DFT results

Q: What does r2SCAN+rVV10 give for YNi2Ga2 (I4/mmm) (remark: the magnetic order is undecided)?
A: The net magnetic moment μ is 0.0 μB/atom.

Q: What does r²SCAN give for Nd3GdAl4O12(001) (Pm)?
A: The surface formation energy is 1.8 J/m2.